Simulation summary

crystal; space group; case; functional; remark; result
Ag6SiO4(SeO4); I4_1/amd; vacancy on the oxygen sublattice, lattice site 16h, frac. coords 0 0.06 0.43, host decomposition products as atomic reservoirs; r²SCAN with HSE06 band edges; further charges may be stable; ΔH_f (E_F = E_VBM + E_g/2) 0.19 eV
Li2CdSnS4; Pmn2_1; substitutional antimony on the tin site; r²SCAN with HSE06 band edges; -; "(+/0) level relative to the valence band maximum 2.00 eV; (+/0) level's depth below the conduction band minimum 1.06 eV; (0/−) level relative to the valence band maximum 2.13 eV; (0/−) level's depth below the conduction band minimum 0.94 eV"
MnTaS4; C2/m; -; r²SCAN+rVV10; -; E_f -0.99 eV per atom
ordered Ca3As1.5P0.5; P2_1/c; (10-1) slab, terminated by 2 Ca over Ca; r²SCAN+rVV10; -; "filled surface-state position with respect to the VB maximum 0.22 eV; half the trace of the surface stress tensor (tensile positive) 0.3 N/m"
thortveitite (Sc2Si2O7); -; vacancy on the scandium sublattice, defect formation energy minimized over growth conditions; r²SCAN with HSE06 band edges; -; ΔH_f (E_F = E_VBM + E_g/2) 3.15 eV
ScGaO3; P6_3cm; (10-10) slab, terminated by O over ScGaO, O and ScGaO3, from the bulk band edges; HSE06; -; electron affinity χ 2.05 eV
SrMgPdSn2; P4/nmm; (101) slab, terminated by Sr over MgSn; r²SCAN; -; half the trace of the surface stress tensor (tensile positive) 0.6 N/m
AgGaTeS; I212121; (011) surface, ending in Ag over Te and, on the other side, ending in S over Ga; r²SCAN+rVV10; -; "surface energy averaged over both terminations 0.41 J/m2; mean direction-averaged surface stress (tensile positive) 0.2 N/m"
TmAgSe2; P2_12_12_1; substitutional arsenic on the selenium site, 4a site (0.23, 0.58, 0.73), most favorable growth conditions for the defect; r²SCAN with HSE06 band edges; -; ΔH_f (E_F = E_VBM + E_g/2) 1.20 eV
ordered ZnSe0.2S0.8; I-4m2; selenium self-interstitial, defect formation energy minimized over growth conditions; r²SCAN with HSE06 band edges; -; ΔH_f (E_F = E_VBM + E_g/2) 2.82 eV
Zr6RhBi2; P-62m; (0001) slab, terminated by Zr3Rh over Zr3Bi2 and, on the other side, terminated by Zr3Bi2 over Zr3Rh; r²SCAN; -; "surface energy averaged over both terminations 1.60 J/m2; mean direction-averaged surface stress (tensile positive) 0.8 N/m"
Ba3GeO; Pnma; (010) slab, terminated by half a layer of Ba over O, from the bulk band edges; r²SCAN+rVV10; -; valence band maximum below the vacuum level 1.89 eV